First-principles data

At the PET-OMat-S (machine-learned potential) level, neutral antisite Co on the Ag sublattice (next to 6 Ag, 3 Co and 3 Cu) in Co2Ag2Cu [R3m] (supercell size: 35 atoms, reference: pure elements) shows a formation energy E_f of 0.03 eV.

At the PBEsol level, a neutral vacancy on the Pd sublattice (site 4 of 5) in ScPd14Ag [P4/mmm] (supercell size: 32 atoms, reference: pure elements) shows a formation energy E_f of 1.36 eV.

According to LDA, a neutral vacancy on the Te sublattice (site 3 of 3) in Cd2Zn4S3Te3 [P3m1] (supercell size: 48 atoms, reference: pure elements) (remark: doubtful: it includes the strain energy of another functional's geometry) has a formation energy E_f of 3.74 eV.

At the vdW-DF-cx level, a neutral vacancy on the Se sublattice (site 2 of 5) in Cd8Se7Te [Pm] (supercell size: 32 atoms, reference: pure elements) (remark: doubtful: it includes the strain energy of another functional's geometry) shows a formation energy E_f of 2.89 eV.

At the HSE06 level, a neutral vacancy on the Pt sublattice (next to 4 Ni, 4 Pt and 4 V) in V3Pt4Ni [Pmmm] (supercell size: 32 atoms, reference: pure elements) (remark: doubtful: it includes the strain energy of another functional's geometry) shows a formation energy E_f of 2.89 eV.

According to SevenNet-l3i5 (machine-learned potential), a neutral vacancy on the Sr sublattice in SrCa2Pt [Pnma] (supercell size: 32 atoms, reference: pure elements) has a formation energy E_f of 1.07 eV.

According to PET-MAD-S 1.6+D3(BJ) (machine-learned potential), neutral interstitial Li in GaAlTeSe [P3m1] (supercell size: 48 atoms, reference: pure elements) has a formation energy E_f of -0.71 eV.

At the HSE06 level, the neutral O self-interstitial in VAl4O7 [Cmcm] (supercell size: 24 atoms, reference: pure elements) shows a formation energy E_f of -1.90 eV.